Q: What does DD-r2SCANH with spin-orbit coupling give for Mg2GaAsN4 [Pmn21]?
A: The E<sub>g</sub>^dir − E<sub>g</sub> (DD-r2SCANH) is 0.00 eV.

Q: What does DD-r2SCANH with spin-orbit coupling give for Mg3ZnO4 [Pm-3m]?
A: The E<sub>g</sub>^dir − E<sub>g</sub> (DD-r2SCANH) is 1.07 eV.

Q: What does DD-r2SCANH with spin-orbit coupling give for ScCuBa<sub>2</sub>O<sub>4</sub> [P4/mmm, #123]?
A: The E<sub>g</sub>^dir − E<sub>g</sub> (DD-r2SCANH) is 0.12 eV.

Task: estimate the DD-r2SCANH with spin-orbit coupling result for Cd4TeSe3 [P-43m].
Answer: E<sub>g</sub>^dir − E<sub>g</sub> (DD-r2SCANH) 0.00 eV

Task: estimate the DD-r2SCANH with spin-orbit coupling result for KYGeS4 [P21].
Answer: E<sub>g</sub>^dir − E<sub>g</sub> (DD-r2SCANH) 0.01 eV

Q: What does DD-r2SCANH with spin-orbit coupling give for In3VO7 [Cmcm]?
A: The E<sub>g</sub>^dir − E<sub>g</sub> (DD-r2SCANH) is 0.13 eV.

Task: estimate the DD-r2SCANH with spin-orbit coupling result for Zn<sub>2</sub>GeTe<sub>4</sub> [I-42m, #121].
Answer: E<sub>g</sub>^dir − E<sub>g</sub> (DD-r2SCANH) 0.46 eV

Task: estimate the DD-r2SCANH with spin-orbit coupling result for Sr<sub>2</sub>K<sub>3</sub>SbO<sub>6</sub> [C2/m, #12].
Answer: E<sub>g</sub>^dir − E<sub>g</sub> (DD-r2SCANH) 0.00 eV